DFT results

Q: What does detailed balance with unit sticking on optB88-vdW//rev-vdW-DF2 give for SiF4 adsorbed on Si-terminated ZrSi2(021) (axes c < a < b) (remark: the same calculation in rev-vdW-DF2 missed its lab check on binding energies)?
A: The log10 of the desorption rate constant in s⁻¹ (200 °C) is 12.3, the log10 of the desorption rate constant in s⁻¹ (300 °C) is 12.6 and the log10 of the desorption rate constant in s⁻¹ (400 °C) is 12.8.

Q: What does rev-vdW-DF2 give for an ordered monolayer of the thiol C6HF5S (R-SH → RS* + ½ H2, R = pentafluorophenyl) on pristine Cu(111) (2.6 molecules per nm², 1 per cell) (remark: not checked against measurements)?
A: The work function of the uncoated surface is 5.08 eV.

Q: What does B2GP-PLYP-D3(BJ)//ωB97X-D3(BJ) give for dissociative electron attachment to gas-phase TiHCl yielding TiH⁻ + Cl (remark: not checked against measurements)?
A: The thermochemical threshold energy at 0 K is 4.29 eV.

Q: What does PBE0-D3(BJ) give for the gas-phase reaction [Be(NMe2)2]2 → 2 Be(NMe2)2 (remark: not checked against measurements)?
A: The dissociation enthalpy at 298 K is 230.9 kJ/mol and the reaction entropy at 298 K and 1 bar is 202 J/(mol K).

Q: What does hybrid DFT (HSE06) give for a Cu-for-Zn substitution in wurtzite zinc oxide (space group P6_3mc) (remark: this method missed its lab check on levels)?
A: The zero phonon line (electron capture at charge +1) is 2.34 eV, the relaxation energy (electron capture at charge +1) is 0.72 eV, the mean phonon energy (electron capture at charge +1) is 68 meV, the lower bound on the Huang Rhys factor (electron capture at charge +1) is 10.7, the classical barrier to nonradiative capture (electron capture at charge +1) is 0.91 eV and the emission peak if radiative (electron capture at charge +1) is 1.62 eV.

Task: estimate the rev-vdW-DF2 result for the decomposition of chemisorbed or physisorbed AlClF to surface-bound AlCl and F on Al/Ni-terminated NiAl(110) (remark: this method puts whole depositions too far uphill).
Answer: reaction energy (each species adsorbed separately) 0.78 eV

Task: estimate the rev-vdW-DF2 result for the CH2CHCHCCH2* → CH2CCHCCH2* + H* step on the Si-terminated PtSi(011) slab (axes b < a < c) (remark: not checked against measurements).
Answer: reaction energy (each species adsorbed separately) 0.55 eV

Q: What does ωB97M-V//r²SCAN+rVV10 give for the reaction Ni(CH3COO)2* + 2 H* (on O) → Ni vacancy holding 2 H + Ni(CH3COO)2(g) at a top Ni atom (originally bonded to 5 O) on clean NiO(100) slab (1.38 nm² cell) (remark: not checked against measurements; a structure isn't fully relaxed; another spin state is close in energy)?
A: The desorption energy of the etch product is 3.26 eV.

Task: estimate the DFT (LDA) result for anatase-phase TiO2 in which 2 La and 1 W replace Ti atoms in a cell of 8 formula units (lowest arrangement found, stress-free, space group P1, the ideal anatase cell's axes a ≤ b, single domain at 0 K and fixed strain) (remark: the same calculation in r2SCAN+rVV10 missed its lab check; the anatase cell is probably only metastable; the anatase cell is partly reconstructed).
Answer: mean static permittivity 28.4, static permittivity along a 39.7, static permittivity along b 29.2 and static permittivity along c 16.2

Task: estimate the r²SCAN+rVV10//rev-vdW-DF2 result for MoH2(ads) → MoH(ads) + H(ads) on the Mo(110) surface (remark: the same calculation in rev-vdW-DF2 missed its lab check).
Answer: activation barrier from the adsorbed reactant 0.21 eV

Task: estimate the DFT (r2SCAN) result for an In atom (neighbours O at 2.06, 2.11, 2.20, 2.20, 2.44 and 2.45 Å; nearest metal Zn at 2.98 Å; 2.29 Å from the defect) at an O vacancy (charge +1; the missing O was bonded to 1 In, 1 Ga and 2 Zn; nearest metals Ga at 1.8 Å, Zn at 2.1 Å, In at 2.3 Å, Zn at 2.7 Å and Ga at 3.5 Å) in amorphous InGaZnO4 (cooled at 270 K/ps) (remark: a learned potential made the glass; it may ionize in a larger cell; this form is never the stable one in HSE06).
Answer: net s spin on the atom (in its PAW sphere) 0.005 electrons, net p spin on the atom (in its PAW sphere) 0.005 electrons and net d spin on the atom (in its PAW sphere) 0.001 electrons

Task: estimate the HSE06 on r²SCAN geometries result for 3.0×10²¹ cm⁻³ N-doped SiC (polytype 4H, P63mc, C-site dopant fraction 6.25%) (periodic array of neutral dopants, site beside 4 Si (quasi-cubic), at the undoped r2SCAN lattice, site symmetry 3m, no spin-orbit coupling) (remark: this method missed its lab check; another form is close in energy, and other methods may prefer it).
Answer: optical effective mass (undoped host with as many electrons in rigid bands) 0.497 m_e and unscreened plasma energy (undoped host with as many electrons in rigid bands) 2.90 eV

Task: estimate the rev-vdW-DF2//r²SCAN+rVV10 result for HBr adsorbed on hydroxylated m-HfO2(001), 7.6 bridging OH nm⁻² (coverage 0.95 per nm², intact) (remark: not checked against measurements; at best metastable, as a reacted form is lower in r2SCAN+rVV10).
Answer: adsorption energy (negative if bound) -0.34 eV

Q: What does DD-PBE0 give for F-doped amorphous Ga-Zn-O (one F_O, Ga:Zn = 1:5) (at an O site originally bonded to Zn at 1.90 Å, Zn at 1.95 Å, Zn at 1.99 Å, Zn at 2.06 Å, Fermi level at the conduction band minimum, against ½F2 and ½O2) (remark: a learned potential made the glass; not checked against measurements; one site in one model; includes a lasting rearrangement of the glass)?
A: The formation energy (charge -1) is -0.05 eV.

Task: estimate the transition-state theory on r²SCAN+rVV10 result for the reaction Hf(MeCp)2Me(OMe) → Hf(MeCp)2(OMe)* + Me* (Hf(MeCp)2Me(OMe) = methoxo(methyl)bis(methylcyclopentadienyl)hafnium) at a full inhibitor layer of butanethiol (bound by BuSH → C4H9S* + ½ H2; 5.7 per nm²) on bare Ru(0001) surface (1.57 nm² cell, gas at 10 Pa) (remark: not checked against measurements; a surface atom is drawn up, over an unknown barrier; from a constrained structure, not a true saddle; the inhibitors move aside, over an unknown barrier; with estimated vibrations).
Answer: Arrhenius activation energy of the reaction from the adsorbed state (250 °C) 6.39 eV, log10 of the prefactor of the reaction from the adsorbed state in s⁻¹ (250 °C) 10.4, log10 of the rate constant of the reaction from the adsorbed state in s⁻¹ (250 °C) -51.2 and log10 of the reaction probability per collision (250 °C) -65.3

Task: estimate the HSE06 on r²SCAN geometries result for an In atom (neighbours O at 2.01, 2.08 and 2.08 Å; H at 1.83 Å; nearest metal Ga at 3.17 Å; 1.83 Å from the defect) at an O vacancy holding one H (charge -1; as H on metal; the missing O was bonded to 2 In and 2 Zn; nearest metals In at 2.1 Å, Zn at 2.2 Å, Zn at 2.3 Å, In at 2.4 Å and In at 2.8 Å) in a-InGaZnO (In:Ga:Zn = 4:2:3) (remark: such values missed their lab check, which had only other elements; a learned potential made the glass; it may ionize in a larger cell; metals trap two of the electrons, and in HSE06 such forms are almost never as stable as charge +1; the sign means little, as η is near 1).
Answer: quadrupole coupling C_Q of ¹¹⁵In -157 MHz and field-gradient asymmetry η 0.90

Task: estimate the DFT (LDA) result for Y-doped, O-deficient Pca2_1 ZrO2 with Y on 6.25% of cation sites and O vacancies on 1.56% (charge-compensating) plus 1.56% (uncompensated) of the O sites (stress-free, one quasi-random Zr30Y2O62 cell, uniform polarization reversal through the tetragonal structure) (remark: the same calculation in r2SCAN+rVV10 missed its lab check; real films switch at far lower fields).
Answer: intrinsic coercive field from the path's steepest slope (forward) 10.6 MV/cm and intrinsic coercive field from the path's steepest slope (backward) 8.2 MV/cm

Q: What does ωB97X-D3(BJ) give for gaseous Mo(acac)⁻ (quintet, anion of: (acetylacetonato)molybdenum) (remark: a ground state's spin is unsure)?
A: The Mo-O distance (center to ligand) is 1.995 Å and the O-Mo-O angle is 91 degrees.

Q: What does PBEsol on r²SCAN geometries give for vacancy-assisted Al migration in tantalum (space group Im-3m) (on Ta's site, paired with a vacancy of Ta) (remark: the same calculation in r2SCAN missed its lab check on differences between solutes)?
A: The activation energy of diffusion with equilibrium vacancies is 3.76 eV and the activation energy of diffusion at a fixed vacancy concentration is 0.48 eV.

Task: estimate the harmonic transition-state theory on rev-vdW-DF2 result for TaI* → Ta* + I* on Al-terminated Al3Ta(110) (remark: this method missed its lab check on barriers).
Answer: log10 of the forward rate constant in s⁻¹ (200 °C) 3.2, log10 of the forward rate constant in s⁻¹ (300 °C) 4.7, log10 of the forward rate constant in s⁻¹ (400 °C) 5.8 and log10 of the backward rate constant in s⁻¹ (300 °C, per site at unit coverages) 10.5

Q: What does HSE06 on r²SCAN geometries give for an O atom (bonded to 2 In and 2 Ga; 3.76 Å from the defect) at interstitial H (charge +1; as a hydroxyl; nearest metals In at 2.6 Å, Ga at 2.6 Å, In at 2.8 Å, In at 3.1 Å and In at 3.1 Å) in a-InGaZnO (In:Ga:Zn = 3:2:1) (remark: such values missed their lab check; a learned potential made the glass; includes a lasting rearrangement of the glass)?
A: The quadrupole coupling C_Q of ¹⁷O is 2.08 MHz.

Task: estimate the scalar-relativistic Hartree-Fock result for an isolated pair of neutral Xe and Hg atoms (lowest electronic state found, relative to the separate atoms) (remark: not checked against measurements).
Answer: interaction energy (1.5 Å apart) 50.20 eV, interaction energy (1.6 Å apart) 35.23 eV, interaction energy (1.8 Å apart) 18.09 eV, interaction energy (2 Å apart) 9.810 eV, interaction energy (2.2 Å apart) 5.597 eV and interaction energy (2.4 Å apart) 3.323 eV

Task: estimate the r²SCAN molecular dynamics result for one impact of a neutral 14.3 eV Xe atom on bare Pt(111) surface (incident at 45° from the normal, on a line that passes 1.30 Å from Pt at the top and 0.93 Å from Pt at the top, slab at 0 K, depths below the host's highest atom, negative above it) (remark: one trajectory, not a mean).
Answer: distance from the projectile to its nearest atom (at 89.9 fs) 2.03 Å, distance from the projectile to its nearest atom (at 131.4 fs) 2.41 Å, distance from the projectile to its nearest atom (at 171.6 fs) 2.83 Å, distance from the projectile to its nearest atom (at 229.9 fs) 4.05 Å and distance from the projectile to its nearest atom (at 268.9 fs) 4.57 Å

Task: estimate the r²SCAN+rVV10 result for the reaction InCp → C5H4In* + H* (by C-H scission, on the surface's metal atoms; InCp = (cyclopentadienyl)indium) on TiN(100) (clean surface) (1.16 nm² cell) (remark: not checked against measurements; its electronic state is in doubt).
Answer: reaction energy (from the separated reactants to the adsorbed products) -0.07 eV